DFT results

We ran DFT (r2SCAN) on an O atom (bonded to 1 In, 2 Ga and 1 Zn; 2.70 Å from the defect) at an O vacancy with one H 2.2 Å away (charge -1; as H on metal; the missing O was bonded to 1 In, 1 Ga and 2 Zn; the metals nearest to the vacant site are Zn at 1.4 Å, Ga at 1.5 Å, Zn at 2.0 Å, In at 2.4 Å and Zn at 3.4 Å) in amorphous In-Ga-Zn oxide (In:Ga:Zn = 4:2:3) (remark: such values missed their lab check; a learned potential made the glass; it may ionize in a larger cell; metals trap two of the electrons, and in HSE06 such forms are almost never as stable as charge +1) and found that its ¹⁷O quadrupolar coupling constant C_Q is 3.88 MHz and its quadrupolar asymmetry parameter ηQ is 0.87.

We ran HSE06 on r2SCAN geometries on an O atom (bonded to 2 Ga and 1 Zn; 3.09 Å from the defect) at an O vacancy holding two H (charge 0; as two H on metals; the missing O was bonded to 1 In, 1 Ga and 2 Zn; nearest metals Zn at 1.9 Å, Zn at 2.0 Å, In at 2.2 Å, Ga at 2.3 Å and Ga at 3.6 Å) in a-InGaZnO (In:Ga:Zn = 1:4:1) (remark: such values missed their lab check; a learned potential made the glass; includes a lasting rearrangement of the glass) and found that its ¹⁷O quadrupolar coupling constant C_Q is 3.92 MHz.

We ran HSE06 on r2SCAN geometries on an O atom (bonded to 1 In, 1 Ga and 1 Zn; 2.54 Å from the defect) at an O vacancy holding one H (charge +1; as H on metal; the missing O was bonded to 2 In, 1 Ga and 1 Zn; nearest metals Ga at 1.9 Å, Zn at 2.1 Å, In at 2.3 Å, In at 2.7 Å and In at 3.2 Å) in a-InGaZnO (In:Ga:Zn = 3:2:1) (remark: such values missed their lab check; a learned potential made the glass) and found that its ¹⁷O quadrupolar coupling constant C_Q is 2.62 MHz.

When an O atom (bonded to 3 In at 2.08 to 2.13 Å) in In-Ga-O in the amorphous phase (In:Ga at. ratio 1:1) (defect-free, melt-quenched sample 7) is calculated with HSE06 on r2SCAN geometries (remark: such values missed their lab check; a learned potential made the glass), the ¹⁷O quadrupolar coupling constant C_Q is 6.28 MHz.

When an O atom (bonded to 1 In and 3 Zn; 2.56 Å from the defect) at an O vacancy with one H 2.1 Å away (charge -1; as H on metal; the missing O was bonded to 1 Ga and 3 Zn; the metals nearest to the vacant site are Ga at 1.5 Å, Zn at 1.7 Å, Zn at 1.8 Å, Zn at 2.0 Å and Zn at 3.3 Å) in a-InGaZnO (In:Ga:Zn = 1:1:2) is calculated with DFT (r2SCAN) (remark: such values missed their lab check; a learned potential made the glass; it may ionize in a larger cell; metals trap two of the electrons, and in HSE06 such forms are almost never as stable as charge +1), the ¹⁷O quadrupolar coupling constant C_Q is -2.21 MHz and the quadrupolar asymmetry parameter ηQ is 0.81.

When an O atom (of a hydroxyl; neighbours Ga at 1.94 Å (which has 3 O), Ga at 1.99 Å (5 O); H at 0.974 Å; 0.97 Å from the defect) at interstitial H (charge -1; as a hydroxyl; nearest metals Ga at 2.3 Å, Ga at 2.5 Å, Ga at 2.5 Å, Zn at 3.0 Å and Zn at 3.5 Å) in Ga-Zn-O in the amorphous phase (Ga:Zn at. ratio 1:2) is calculated with DFT (r2SCAN) (remark: such values missed their lab check; a learned potential made the glass; metals trap two of the electrons, and in HSE06 such forms are almost never as stable as charge +1), the ¹⁷O quadrupolar coupling constant C_Q is 6.79 MHz and the quadrupolar asymmetry parameter ηQ is 0.77.

When an O atom (bonded to 3 In and 1 Ga; 3.47 Å from the defect) at an O vacancy with one H 2.2 Å away (charge -1; as H on metal; the missing O was bonded to 4 In; the metals nearest to the vacant site are In at 1.8 Å, In at 2.0 Å, In at 2.4 Å, In at 2.6 Å and In at 3.7 Å) in a-InGaZnO (In:Ga:Zn = 3:1:1) is calculated with LAK on r2SCAN geometries (remark: such values missed their lab check; a learned potential made the glass; it may ionize in a larger cell; metals trap two of the electrons, and in HSE06 such forms are almost never as stable as charge +1), the ¹⁷O quadrupolar coupling constant C_Q is -2.05 MHz.

We ran LAK on r2SCAN geometries on an O atom (bonded to 1 In and 3 Ga; 2.38 Å from the defect) at an O vacancy holding two H (charge 0; as two H on metals; the missing O was bonded to 1 In and 2 Ga; nearest metals Ga at 2.0 Å, Ga at 2.2 Å, In at 2.3 Å, Ga at 2.8 Å and Ga at 3.5 Å) in amorphous In-Ga oxide (In:Ga = 1:2) (remark: such values missed their lab check; a learned potential made the glass) and found that its ¹⁷O quadrupolar coupling constant C_Q is 1.92 MHz.